DFT results

According to PBEsol+DMFT, intermetallic SrRhGa6 (P4/mmm, tetragonal) has a long-time d-shell moment in the paramagnet (maximum over sites) of 0.035 μB and a largest instantaneous d-electron local moment of 1.113 μB.
At the PBEsol+DMFT level, the neutral germanium self-interstitial (Ge_{i}) in titanium iron germanide (Ti2Fe3Ge2) (R3m, rhombohedral) (28-site supercell) shows a long-time d-shell moment in the paramagnet (maximum over sites) of 0.409 μB and a largest instantaneous d-electron local moment of 1.715 μB.
At the PBEsol+DMFT level, calcium ruthenium oxide (Ca4RuO6) (R-3c, rhombohedral) shows a long-time d-shell moment in the paramagnet (maximum over sites) of 1.683 μB and a largest instantaneous d-electron local moment of 2.048 μB.
According to PBEsol+DMFT, copper nickel telluride (Cu3NiTe4) (P-43m, cubic) has a long-time d-shell moment in the paramagnet (maximum over sites) of 0.165 μB and a largest instantaneous d-electron local moment of 1.029 μB.